According to hybrid DFT (HSE06), Zn2BiS (R-3m) has a DOS near EF (about ±0.2 eV) of 0.209 states/eV per atom and an average Fermi velocity of 9.996 10⁵ m/s.

At the DFT (LDA) level, Re6AlGe (Pm-3) shows a DOS near EF (about ±0.2 eV) of 0.810 states/eV per atom.